Simulation summary

Q: What does r2SCAN meta-GGA give for Mg4GeSi [P4/mmm]?
A: The CBM effective mass is 0.27 m0.

Task: estimate the r2SCAN+rVV10 result for Na4Ba2SrAs4 [Immm].
Answer: CBM effective mass 0.50 m0

Task: estimate the r2SCAN+rVV10 result for C10H10N4O6 [Fdd2].
Answer: CBM effective mass 5.30 m0

Task: estimate the r2SCAN meta-GGA result for ZnTeF6 [R-3].
Answer: CBM effective mass 1.00 m0

Q: What does r2SCAN meta-GGA give for AgFeCr4Se8 [F-43m]?
A: The CBM effective mass is 4.50 m0.

Task: estimate the r2SCAN+rVV10 result for C18H13N3O3 [P-1].
Answer: CBM effective mass 20.00 m0

Task: estimate the r2SCAN meta-GGA result for HgPdF5 [C2/c].
Answer: CBM effective mass 1.70 m0

Task: estimate the r2SCAN meta-GGA result for Sr3GeN3 [R-3].
Answer: CBM effective mass 0.96 m0

Q: What does r2SCAN+rVV10 give for RbLi2AsI6 [R-3]?
A: The CBM effective mass is 3.10 m0.

Q: What does r2SCAN meta-GGA give for AlTi4Se4S4 [F-43m]?
A: The CBM effective mass is 1.80 m0.

Task: estimate the r2SCAN meta-GGA result for Cs2CdSnF6 [P4/mmm].
Answer: CBM effective mass 0.53 m0

Task: estimate the r2SCAN meta-GGA result for TlInS2-III [P63/mmc].
Answer: CBM effective mass 0.32 m0

Task: estimate the r2SCAN+rVV10 result for CsAgGa2Cl8 [P-3].
Answer: CBM effective mass 0.49 m0

Q: What does r2SCAN+rVV10 give for Rb6GeCl8 [R-3]?
A: The CBM effective mass is 3.30 m0.

Task: estimate the r2SCAN+rVV10 result for SrHgI2 [R-3m].
Answer: CBM effective mass 0.88 m0

Q: What does r2SCAN meta-GGA give for PaTiO4 [P2/c]?
A: The CBM effective mass is 2.90 m0.